Calculated properties

[PET-OMat-S (machine-learned potential)] InN, (10-10) surface, 6.2 Å thick: surface energy per unit area = 1.11 J/m2
[MACE-MPA-0 (machine-learned potential)] Mg2Zn (space group C2/c, monoclinic), (001) surface, 10.0 Å thick: surface energy per unit area = 0.55 J/m2